formula & system & functional & remark & electric quadrupole coupling constant C_Q of the O-17 nucleus [MHz] \\
\hline
amorphous InGaZnO$_4$ generated with a cooling rate of 270 K/ps & O atom (bonded to 2 In and 2 Zn at 1.98 to 2.26 Å), defect-free quenched configuration #2 & LAK on r2SCAN geometries & such values missed their lab check; a learned potential made the glass & 3.22 \\